First-principles data

When Ag5Al4 in I4/mmm is calculated with r2SCAN, the V_zz at the Al nucleus is -0.13 ×10²¹ V/m², the η of the EFG at Al is 0.48, the absolute value of eQV_zz/h at the aluminum nucleus is 0.450 MHz and the highest-frequency Al NQR line is 0.130 MHz.

When AgAuSn3 in C2/c is calculated with r2SCAN, the Ag 4d contribution to N(E_F) in states per eV per Ag atom is 0.055, the Au 5d contribution to N(E_F) in states per eV per Au atom is 0.066, the Sn 5s contribution to N(E_F) in states per eV per Sn atom is 0.069 and the Sn 5p contribution to N(E_F) in states per eV per Sn atom is 0.38.

We ran r2SCAN on Mg4In7Bi in C2/m and found that its bulk modulus is 42 GPa.

When K2BaP2O7 in R32 is calculated with r2SCAN, the average volume per atom is 17.5 Å3/atom.

We ran r2SCAN+rVV10 shifted to the HSE06 gap on Cs2GeI2Br4 in I4/mmm and found that its calculated offset of the absorption onset above the band gap is 0.53 eV, its lowest photon energy with direct absorption coefficient α_dir ≥ 10 μm⁻¹ is 2.38 eV, its α_dir(589 nm) is 7.2 per μm and its theoretical maximum power conversion efficiency of a 0.5 μm thick solar cell from direct absorption is 19.0 %.

We ran r2SCAN+rVV10 on Ba2Al2S5 in C2/c and found that its ratio of bulk to shear moduli (K/G) is 2.11, its longitudinal speed of sound is 4.28 km/s, its v_t is 2.31 km/s, its Debye velocity is 2.57 km/s, its Debye temperature is 260 K and its lower limit of lattice thermal conductivity is 0.57 W m-1 K-1.

We ran r2SCAN on Pb2MgNpO8 in Cmmm and found that its shortest Np–O bond length is 2.01 Å, its shortest Mg–O bond length is 2.11 Å and its shortest Pb–O bond length is 2.13 Å.

We ran r2SCAN+rVV10 on AgInTeSe in R3m and found that its elastic constant C11 is 63.0 GPa, its elastic constant C12 is 49.1 GPa, its elastic constant C13 is 35.1 GPa, its elastic constant C33 is 65.2 GPa, its elastic constant C44 is 9.3 GPa and its elastic constant C14 is -4.1 GPa.

We ran r2SCAN on the 119Sn Mössbauer spectrum of La3IrPd2Sn3 in P-62m and found that its Sn isomer shift relative to CaSnO3 or SnO2 is 1.76 mm/s, its Sn Mössbauer ΔE_Q is -0.73 mm/s, its V_zz at the Sn nucleus is 8.32 ×10²¹ V/m² and its η of the EFG at Sn is 0.57.

We ran r2SCAN+U shifted to the HSE06 gap on SmMn(SeO3)2Cl in P-1 and found that its static refractive index n(0) is 1.86, its high-frequency dielectric constant ε_∞ is 3.44, its 589 nm refractive index is 1.89, its birefringence Δn at long wavelengths is 0.044, its birefringence Δn at 589 nm is 0.046 and its Abbe value is 39.

We ran r2SCAN on BaCuPuS3 in Cmcm and found that its V_zz at the Ba nucleus is 2.77 ×10²¹ V/m², its η of the EFG at Ba is 0.58, its absolute value of eQV_zz/h at the barium nucleus is 15.8 MHz, its highest-frequency Ba NQR line is 8.35 MHz, its V_zz at the Cu nucleus is -1.70 ×10²¹ V/m² and its η of the EFG at Cu is 0.44.

We ran r2SCAN on Sc3TiRu4 in R-3m and found that its interband imaginary permittivity ε″ at 0.5 eV is 29, its interband imaginary permittivity ε″ at 0.75 eV is 16, its interband imaginary permittivity ε″ at 1 eV is 6.3, its interband imaginary permittivity ε″ at 1.25 eV is 3.6, its interband imaginary permittivity ε″ at 1.5 eV is 7.5 and its interband imaginary permittivity ε″ at 2 eV is 17.

We ran r2SCAN+rVV10 on CsInP in C2/m and found that its average volume per atom is 32.7 Å3/atom.

When scolecite (CaAl2Si3O10·3H2O) is calculated with r2SCAN, the shortest H–O bond length is 0.96 Å, the shortest Si–O bond length is 1.60 Å, the shortest Al–O bond length is 1.74 Å and the shortest Ca–O bond length is 2.31 Å.

We ran r2SCAN on Cs2NpNb3O12 in R-3m and found that its E_form is -2.77 eV atom⁻¹.

When NbPdSn in P6_3/mmc is calculated with r2SCAN, the interband imaginary permittivity ε″ at 3 eV is 15 and the interband imaginary permittivity ε″ at 5 eV is 14.